compound & symmetry & functional & crystallographic density D$_x$ [g/cc] & ΔE vs. competing phases [meV per atom] & E$_{coh}$ [eV per atom] & expt. \\
\hline
cubic CdS & F$\bar{4}$3m, No. 216 & r2SCAN+rVV10 & 4.79 & -393 & 2.99 & density 4.82 g/cm³ (cubic); CdS (P63mc): cohesive energy 131.6 kcal/mol, or 2.853 eV per atom \\